Calculated properties

| compound | space group | functional | result |
|---|---|---|---|
| LiMo₂O₄ | P4₁22 | r2SCAN+U | volume per atom 11.9 Å3/atom |
| Pa₂Rh₆B | P3̄m1 | r2SCAN meta-GGA | net magnetic moment μ 0.00 μB per atom |
| Li2FeCrO4 | C2/c | DFT (PBE) | volumetric mass density 4.28 g/cm3; formation energy with respect to competing phases 15 meV per atom; cohesive energy (E_coh) 4.91 eV atom⁻¹ |
| L21 GdAu₂In | - | DFT (PBE) | volumetric mass density 12.56 g/cm3; formation energy with respect to competing phases -40 meV per atom; cohesive energy (E_coh) 3.73 eV atom⁻¹; DOS at E_F 0.50 per eV per atom |
| GaCrIrO₆ | P4₂nm | r2SCAN meta-GGA | enthalpy of formation -1.61 eV atom⁻¹ |
| NaMnF₃ | Imma | r2SCAN meta-GGA | net magnetic moment μ 0.00 μB per atom |
| BaNiTeO₆ | P312 | r2SCAN+U | net magnetic moment μ 0.00 μB per atom |
| ordered InSb₀.₇₅P₀.₂₅ | Pmm2 | r2SCAN+rVV10 | enthalpy of formation -0.21 eV atom⁻¹ |
| Ta₄ReRu₃ | Im3̄m | DFT (PBE) | compression modulus 260 GPa |
| NaOCN | Fdd2 | DFT (PBE) | volumetric mass density 1.61 g/cm3; formation energy with respect to competing phases 46 meV per atom; cohesive energy (E_coh) 5.25 eV atom⁻¹ |
| Cs₂LiMoCl₆ | R3̄ | r2SCAN+U+rVV10 | volumetric mass density 3.51 g/cm3; formation energy with respect to competing phases 59 meV per atom |
| Sc₃Mg | P6₃/mmc | DFT (PBE) | volume per atom 24.2 Å3/atom |